First-principles data

When an interstitial H atom near the interface of Al$_{2}$O$_{3}$ with GaN(0001) (amorphous Al$_{2}$O$_{3}$ side of interface 1, 0.6 Å in, GaN Ga face (0001), bonds to 1 O when q = +1, to 1 Al when q = -1) is calculated with DFT-r2SCAN (remark: one site in one model; one charge is only metastable; its depth differs with its charge; the same calculation in HSE06 missed its lab check), the ε(+1/0) − E$_{VBM}$, GaN is 4.11 eV and the ε(+1/-1) − E$_{VBM}$, GaN is 2.37 eV.